Calculated properties

[EAM (force field)] TiAg2 (P6/mmm, No. 191): frequency of the highest optical mode at Γ in the computed cell = 274.9 1/cm
[DD-r2SCANH] ordered Mg0.5Cd0.5S0.25Te0.75 (Cm, No. 8): calculated band-gap energy = 2.58 eV
[PET-MAD-S 1.6 (machine-learned potential)] hexagonal WC (P-6m2), -3% biaxial strain in the (11-20) plane: lowest Γ-point phonon frequency excluding acoustic modes (imaginary reported as negative) = 578.4 1/cm
[DFT (PBEsol)] Sc2ZrPdPt2 (C2/c, No. 15), +2% biaxial strain in the (001) plane: lowest Γ-point phonon frequency excluding acoustic modes (imaginary reported as negative) = -56.72 1/cm
[hybrid DFT (HSE06)] Ca3As2 (P-3m1) (remark: doubtful: it relaxed to a cell whose proportions differ from the given one's by over 8%): calculated band-gap energy = 1.94 eV
[TM] SrSn2S3 (P-3m1), on the lattice of CaSn2S3: calculated smallest direct gap = 0.313 eV
[DFT (r2SCAN)] CdBi2Te2Se2 (C2): hole effective mass mh* harmonically averaged over directions = 0.477 m₀
[HSE06+D3(BJ)] Zr3S2Se4 (P-3m1, No. 164) (remark: doubtful: it includes the strain energy of another functional's geometry): ΔEf = -1.63 eV per atom
[DFT (PBEsol)] ScNbB2 (Amm2, No. 38): incompressibility = 186 GPa
[PET-OMat-S (machine-learned potential)] ordered Mg0.75Zn0.25Se0.75Te0.25 (Pm, No. 6): V/N = 27.7 A^3/atom
[PET-MAD-S 1.6 (machine-learned potential)] VW2NbC4 (Cmmm, No. 65): shear modulus (VRH average) = 144.4 GPa, E_VRH = 374.4 GPa, Poisson's ratio (Voigt–Reuss–Hill average) = 0.296, longitudinal wave velocity of the polycrystalline aggregate = 6.635 km/s, polycrystalline shear wave velocity = 3.568 km/s, ΘD (elastic) = 546.2 K
[PET-OMat-S (machine-learned potential)] BeCdSn2P4 (I-4, No. 82): C44 = 48.53 GPa, Poisson's ratio (Voigt–Reuss–Hill average) = 0.257, longitudinal wave velocity of the polycrystalline aggregate = 5.122 km/s, polycrystalline shear wave velocity = 2.931 km/s, ΘD (elastic) = 341.0 K
[DFT (r2SCAN)] V2AuC (R3m, No. 160): ΔEf = -0.45 eV per atom
[PET-OMat-S (machine-learned potential)] TaVMn (Imma, No. 74): V/N = 14.2 A^3/atom
[DFT (r2SCAN)] NiAu2In (P4/mmm): ρ0λ within the basal plane = 9.066 10⁻¹⁶ Ω m², c-axis resistivity–mean free path product = 9.862 10⁻¹⁶ Ω m²
[hybrid DFT (HSE06)] ordered Ti0.5Hf0.5S0.5Se1.5 (P3m1, No. 156), at 1 GPa (remark: doubtful): calculated smallest direct gap = 0.738 eV
[DFT (PBEsol)] ordered Ga0.5Al0.5As0.5Sb0.5 (Pmc2_1, No. 26): incompressibility = 60 GPa
[DFT (r2SCAN)] Sr2PtAgN (P4/mmm): intrinsic resistivity at 300 K = 11.4 μΩ cm
[hybrid DFT (HSE06)] Ba3SrNb2O9 (P-3m1): calculated band-gap energy = 4.45 eV
[v2-sregTM] fcc Au: near-Fermi-level density of states (DOS, window half-width ≈ 0.4 eV) = 0.281 states/eV per atom, directionally averaged bare plasma frequency = 8.929 eV, directionally averaged resistivity–mean free path product = 8.524 10⁻¹⁶ Ω m² [lab value: plasma energy = 9 eV (Drude, interband term separate)]
[PBEsol+D3(BJ)] CaCdGa3 (F222, No. 22): near-Fermi-level density of states (DOS, window half-width ≈ 0.4 eV) = 0.218 states/eV per atom
[HSE12] TiNiIn5 (P4/mmm, No. 123): lowest Γ-point phonon frequency excluding acoustic modes (imaginary reported as negative) = 74.72 1/cm
[DFT (LDA)] ordered Sn0.5Ge0.5S0.5Te0.5 (Pmn2_1, No. 31): shear modulus (VRH average) = 17.76 GPa, E_VRH = 45.07 GPa, frequency of the highest optical mode at Γ in the computed cell = 254.0 1/cm, Poisson's ratio (Voigt–Reuss–Hill average) = 0.269
[DFT (r2SCAN)] SrFe2PAs (I4mm, No. 107): ΔEf = -0.58 eV per atom
[GW (G0W0 from r2SCAN)] Cu2TlBSe4 (I-4, No. 82): calculated band-gap energy = 0.43 eV
[PET-OMat-S (machine-learned potential)] In2Al4N5As (Cm, No. 8): V/N = 13.9 A^3/atom
[DFT (PBEsol)] HfTi2 (P6/mmm), on the lattice of HfZr2: calculated band-gap energy = 0.00 eV
[PET-OMAD-S (machine-learned potential)] Y2Se3 (Fddd, No. 70): frequency of the highest optical mode at Γ in the computed cell = 226.7 1/cm
[WC] SnSi5 (I-4m2), at 3 GPa: V/N = 21.7 A^3/atom
[rev-vdW-DF2] NaInSeTe (I2_12_12_1, No. 24) (remark: doubtful: it includes the strain energy of another functional's geometry): ΔEf = -0.64 eV per atom
[DD-PBE0] AlSiP (P3m1, No. 156), -4.5% uniaxial strain along [0001], other dimensions held: calculated smallest direct gap = 2.039 eV
[MS0] As4Se5 (P2_1/m, No. 11): hole effective mass mh* harmonically averaged over directions = 0.812 m₀